DFT results

| Crystal | Symmetry | Case | Functional | Theoretical HOMO-LUMO gap [eV] | Total spin moment ms of the cell [μB] | max. atomic spin moment ms [μB] |
|---|---|---|---|---|---|---|
| K2BaThS4 | P2/m | Sb substituting for S (next to 2 Ba, 3 K and 1 Th), 1 in 16 | DD-r2SCANH | 1.957 | 1 | 0.518 |